| Compound | Symmetry | Functional | Remark | Highest zone-center phonon [cm⁻¹] |
|---|---|---|---|---|
| CsNaS | P4/nmm | DFT (PBEsol) | without LO-TO splitting | 215 |